DFT results

According to r2SCAN+rVV10, tetragonal NbPd3(001) deposited on trigonal CaMg2N2(10-11) (remark: this method failed a lab check: work of separation) has an interfacial work of separation of 1.91 J/m².
At the r2SCAN level, a (110) slab of Bi2Pt2O7 pyrochlore (remark: may be polar) shows a surface energy of 1.0 J/m².
At the r2SCAN+rVV10 level, cubic Co2MnSi(110) deposited on cubic NaCl(110) shows a smallest cross-interface atomic separation of 2.53 Å and an interfacial dipole shift of 1.60 eV.
At the r2SCAN+rVV10 level, Ta-terminated Ta2N(0001) covered by Tl(0001) shows an interfacial work of separation of 2.26 J/m², an adhesion work (no more than twice the surface energy of the metal) of 0.938 J/m², a θ_c of 0 degrees and an interfacial distance of 2.51 Å.